Simulation summary

[PBEsol on HSE06 geometries] theta-aluminium oxide, F_O–N_O pair, charge +1, spin 1/2, on the O site with 3 Al at a mean 1.83 Å and the O site with 3 Al at a mean 1.79 Å, about C1 symmetry, nucleus: N with 3 Al at 1.83 to 1.88 Å, part of the defect and with the most spin: ¹⁴N isotropic hyperfine coupling constant = 18.4 MHz, dipolar hyperfine coupling T of ¹⁴N (A∥ = A_iso + 2T) = 36.4 MHz, ¹⁴N quadrupole coupling constant e²qQ/h = 5.05 MHz, N↑ − N↓ in the atom's Voronoi cell = 0.778 electrons
[PBEsol on r²SCAN+rVV10 geometries] vacuum-separated HfO₂ (010) slab containing 2 cation planes and constructed from the non-centrosymmetric orthorhombic structure (space group Pca2_1), polar axis c, with 2 H2O taken up on each face per 26 Å² cell (remark: not checked against measurements): relative energy ΔE taking the bulk m-phase (P21/c) and isolated H₂O at 0 K as zero = -88.3 meV per cation
[DD-PBE0 on HSE06 geometries] beta-silicon nitride, Hf_Si–Hf_Si pair, charge -1, spin 1/2, about C1 symmetry, nucleus: Si with 4 N at 1.68 to 1.75 Å, 3.0 Å from the atom with the most spin: N↑ − N↓ in the atom's Voronoi cell = 0.073 electrons
[r²SCAN+rVV10] wz-ZnS with a cation-site Cd concentration of 4.17%, stress-free, one quasi-random Zn46Cd2S48 cell: effective coordination of Zn atoms = 4.0, mean bond distance of Zn to its bonded neighbours = 2.328 Å, effective coordination of Cd atoms = 4.0, mean bond distance of Cd to its bonded neighbours = 2.495 Å, effective coordination of S atoms = 4.0, mean bond distance of S to its bonded neighbours = 2.332 Å